| Crystal | Case | Functional | Remark | Result |
|---|---|---|---|---|
| gas-phase ligand exchange Cu(dmap)2 + BH3 → CuH(dmap) + BH2OCH(CH2N(CH3)2)(CH3) | dmap: 1-dimethylamino-2-propoxide | ωB97M-V//ωB97X-D3(BJ) | not checked against measurements | reaction enthalpy at 298 K -53.2 kJ/mol; Gibbs energy of reaction at 100 °C and 1 bar -66.7 kJ/mol; Gibbs energy of reaction at 200 °C and 1 bar -70.6 kJ/mol; Gibbs energy of reaction at 300 °C and 1 bar -74.5 kJ/mol; Gibbs energy of reaction at 400 °C and 1 bar -78.3 kJ/mol |
| the gas-phase reaction Hf(MeCp)2Me(OMe) + H2O → Hf(MeCp)2Me(OH) + MeOH | - | PBE0-D3(BJ) | not checked against measurements | reaction enthalpy at 298 K 10.8 kJ/mol; reaction entropy at 298 K and 1 bar 15 J/(mol K) |
| gas-phase reaction MoBr4 + H2 → MoHBr3 + HBr | - | r2SCAN-D4//PBE0-D3(BJ) | not checked against measurements | reaction enthalpy at 298 K 120.5 kJ/mol |
| protolytic cleavage of a ligand from Rh(CH2CHCH2)3 by (CH3)3CNH2 yielding Rh((CH3)3CNH)(CH2CHCH2)2 and CH3CHCH2 in the gas phase | - | ωB97M-V//ωB97X-D3(BJ) | this method missed its lab check on transition metals' reaction enthalpies | reaction enthalpy at 298 K 84.2 kJ/mol; Gibbs energy of reaction at 100 °C and 1 bar 79.7 kJ/mol; Gibbs energy of reaction at 200 °C and 1 bar 79.3 kJ/mol; Gibbs energy of reaction at 300 °C and 1 bar 79.1 kJ/mol; Gibbs energy of reaction at 400 °C and 1 bar 79.1 kJ/mol |
| gas-phase reaction TeH(NiPr2) → Te + HNiPr2 | - | ωB97M(2)//PBE0-D3(BJ) | not checked against measurements; spin-orbit coupling is treated only roughly | reaction enthalpy at 298 K 49.7 kJ/mol |
| the gas-phase reaction Al(C2H5)2Cl → Al(C2H5)(CH2)Cl + CH3 | - | ωB97M-V//PBE0-D3(BJ) | not checked against measurements | reaction enthalpy at 298 K 347.3 kJ/mol |
| gas-phase reaction SnMe3(NiPr2) → SnMe3(NHiPr) + propene | - | r2SCAN-D4//PBE0-D3(BJ) | not checked against measurements | reaction enthalpy at 298 K 60.8 kJ/mol |
| gas-phase reaction GeH3Me → GeH2 + CH4 | - | ωB97M(2)//PBE0-D3(BJ) | not checked against measurements | reaction enthalpy at 298 K 135.2 kJ/mol |
| gas-phase addition reaction of MoOCl4 with HI giving Mo(OH)Cl4I | - | r2SCAN-D4//ωB97X-D3(BJ) | not checked against measurements | reaction enthalpy at 298 K 56.0 kJ/mol |
| the gas-phase reaction InMe2(dmp) + HF → InMe2F + NMe2Pr | dmp: 3-dimethylaminopropyl | ωB97M(2)//PBE0-D3(BJ) | not checked against measurements | reaction enthalpy at 298 K -43.3 kJ/mol |
| gas-phase ligand exchange RuCp2 + AlH3 → RuHCp + AlH2Cp | - | r2SCAN-D4//ωB97X-D3(BJ) | not checked against measurements | reaction enthalpy at 298 K 271.7 kJ/mol |
| gas-phase reaction CH3NC(CH3)NCH2 → CH3NCCH2 + CH2NH | - | ωB97M-V//PBE0-D3(BJ) | not checked against measurements | reaction enthalpy at 298 K 125.0 kJ/mol |
| gas-phase ligand-exchange reaction CrO2Cl2 + BH3 → CrH(O)2Cl + BH2Cl | - | r2SCAN-D4//ωB97X-D3(BJ) | not checked against measurements; a species has a lower, rearranged form | reaction enthalpy at 298 K 6.6 kJ/mol |
| gas-phase reaction Sc(NMe2)3 + H2O → Sc(NMe2)2(OH) + HNMe2 | - | PBE0-D3(BJ) | not checked against measurements; a structure keeps a stray imaginary mode | reaction enthalpy at 298 K -68.6 kJ/mol; reaction entropy at 298 K and 1 bar 37 J/(mol K) |
| gas-phase reaction AlCl2(OEt) → AlCl2(OH) + C2H4 | - | ωB97M-V//PBE0-D3(BJ) | not checked against measurements | reaction enthalpy at 298 K 53.2 kJ/mol; Gibbs energy of reaction at 298 K and 1 bar 9 kJ/mol; Gibbs energy of reaction at 500 K and 1 bar -24 kJ/mol; Gibbs energy of reaction at 700 K and 1 bar -57 kJ/mol |
| the gas-phase reaction MoO2I2 → MoOI2 + O | - | ωB97M(2)//PBE0-D3(BJ) | not checked against measurements | reaction enthalpy at 298 K 605.9 kJ/mol |